Formula & System & Theory & H-Si distance at the transition state (a bond that the reaction forms) [Å] & H-H distance at the transition state (a bond that the reaction breaks) [Å] & Cl-Ti distance at the transition state (a bond that the reaction breaks, shorter of two) [Å] & Cl-Ti distance at the transition state (a bond that the reaction breaks, longer of two) [Å] & Lower bound on the transition state's imaginary frequency [cm-1] & Zero-point correction to the transition-state energy (relative to the separated reactants) [eV] \\
\hline
bare TiN(100) slab & reaction C3H7Cl2Si* + H2 → C3H8Cl2Si + H* at a full inhibitor layer of trichloro(propyl)silane (bound by Si(nPr)Cl3 → SiC3H7Cl2* + Cl*; 1.7 per nm²), cell footprint 1.78 nm² & r2SCAN+rVV10 & 1.68 & 1.26 & 2.74 & 2.74 & 1104 & 0.04 \\